First-principles data

Formula & Space group & System & Method & Remark & Result \\
\hline
indium gallium zinc oxide & R3m & Zn-site vanadium, ordered approximant, 1e20 defects/cc, each with charge +3, excl. free-carrier scattering, directional avg. & r2SCAN + T-matrix and Boltzmann transport & this method missed its lab check on dopants that give free carriers; the defect's scattering is probably a little low; the real, disordered material conducts heat much less well & lattice thermal conductivity at 300 K with defect scattering from force-constant changes only 17.1 W m⁻¹ K⁻¹ \\
cubic diamond (carbon) & - & Na at a substitutional site ($\mathrm{Na_{C}}$), q = +1, S = 2/2, without phonon–carrier scattering, n$_{def}$ = 1×10²⁰ cm⁻³ & PBEsol (partly with r2SCAN force constants) + T-matrix and Boltzmann transport & the same calculation in r2SCAN missed its lab check on dopants that give free carriers; leaves out scattering by the defect's spin or reorientation; rough, as its spin state depends on the k-points; sensitive to a small gap between the defect's levels & lattice thermal conductivity at 300 K with defect scattering from the mass difference only 1310 W m⁻¹ K⁻¹; lattice thermal conductivity at 300 K with defect scattering from force-constant changes only 572 W m⁻¹ K⁻¹ \\